[optB88-vdW//r2SCAN+rVV10] clean (0001) surface of ruthenium, tetrakis(dimethylamido)hafnium adsorbed on a full inhibitor layer of butanethiol (bound by BuSH → C4H9S* + ½ H2; 5.7 per nm²), 1.57 nm² cell (remark: not checked against measurements): molecular adsorption energy (negative if bound) = -0.75 eV
[HSE06-D3(BJ)//r2SCAN+rVV10] methylated a-SiO2 (SiOCH model) with 2.8 Si-CH3 and 1.4 OH per nm², reaction O-[C3H9Si]* + CoCp2 → O-Co(C5H5)* + [C3H9Si]C5H5 (CoCp2 = bis(cyclopentadienyl)cobalt) at a full inhibitor layer of (dimethylamino)trimethylsilane (bound by SiMe3(NMe2) + H* → SiC3H9* + C2H7N; 0.7 per nm²), 1.45 nm² cell (remark: not checked against measurements; its electronic state is in doubt; one patch of a glass that a learned potential made; the slab may have a lower form): reaction energy (from the separated reactants to the separated products) = 1.42 eV
[LAK on r2SCAN geometries] amorphous InGaZnO4 (cooled at 270 K/ps), O atom (bonded to 1 Ga and 3 Zn; to 1 In and 3 Zn without the defect; 2.50 Å from the defect) at an O vacancy (charge 0; the missing O was bonded to 2 In and 1 Ga; nearest metals Ga at 1.1 Å, In at 2.0 Å, In at 3.0 Å, Zn at 3.2 Å and In at 3.6 Å) (remark: such values missed their lab check; a learned potential made the glass; includes a lasting rearrangement of the glass): quadrupole coupling C_Q of ¹⁷O = 1.56 MHz
[DD-r2SCAN] baddeleyite-type HfO2, silicon incorporated on the hafnium sublattice (Si(Hf)), net spin 1 μB at charge +1 and 0 μB at charge 0 (remark: such values missed their lab check): effective phonon energy (charge +1, along the +1/0 configuration coordinate) = 28 meV, relaxation energy (charge 0, from the geometry of charge +1) = 1.64 eV, Huang Rhys factor (charge 0, from the geometry of charge +1) = 47, effective phonon energy (charge 0, along the +1/0 configuration coordinate) = 31 meV, emission width at 0 K (electron capture at charge +1) = 0.63 eV
[transition-state theory on optB88-vdW//r2SCAN+rVV10] clean (110) surface of molybdenum, reaction Ta(NtBu)(NMe2)3 → Ta(NtBu)(NMe2)2* + NMe2* (Ta(NtBu)(NMe2)3 = (tert-butylimido)tris(dimethylamido)tantalum), 1.12 nm² cell, gas at 10 Pa (remark: r2SCAN+rVV10 missed its lab check on sticking probabilities; the product can fall back, so it assumes a further step that takes 1 s): log10 of the net rate per site in s⁻¹, ignoring competing reactions (150 °C) = 4.1, log10 of the net rate per site in s⁻¹, ignoring competing reactions (250 °C) = 3.9, log10 of the net rate per site in s⁻¹, ignoring competing reactions (350 °C) = 3.6, log10 of the net rate per site in s⁻¹, ignoring competing reactions (450 °C) = 3.3
[LAK on r2SCAN geometries] amorphous In-Ga-Zn oxide (In:Ga:Zn = 2:1:1), O atom (bonded to 1 In, 1 Ga and 1 Zn; 2.93 Å from the defect) at interstitial H (charge -1; as H on metal; nearest metals Ga at 1.7 Å, Ga at 1.7 Å, Ga at 2.8 Å, Ga at 3.1 Å and Zn at 3.3 Å) (remark: such values missed their lab check; a learned potential made the glass; usually not the lowest form at this charge): quadrupole coupling C_Q of ¹⁷O = 4.70 MHz
[r2SCAN+rVV10] Si3N4 (amorphous), reaction Si-N + H2S → Si-SH + H-N of one molecule with one Si-N bond, at one 1.65 Å bond picked as typical, with the attacked Si bonded to 4 N, and the leaving N to 2 Si at an angle of 129° to the bond (remark: barely checked against measurements; a learned potential made the glass; other bonds change too; probably about 0.2 eV too low, to judge by coupled cluster on molecules; the highest of 2 saddles; the attacked bond doesn't fully break; the search may have missed a lower form): transition-state energy (relative to the free gas and the empty glass) = 4.73 eV, activation barrier (from the molecule's lowest state beside the bond) = 0.72 eV
[r2SCAN+rVV10] amorphous Al2O3 with 7.2×10¹⁴ OH/cm², reaction O-[C3H9Si]* + HfCl4 → O-HfCl3* + [C3H9Si]Cl at a full inhibitor layer of (dimethylamino)trimethylsilane (bound by SiMe3(NMe2) + H* → SiC3H9* + C2H7N; 2.7 per nm²), 1.11 nm² cell (remark: one patch of a glass that a learned potential made; the slab has a lower form): reacting Si-Cl distance at the transition state = 2.46 Å, reacting Hf-O distance at the transition state = 2.06 Å, reacting Si-O distance at the transition state = 1.96 Å, reacting Hf-Cl distance at the transition state = 2.47 Å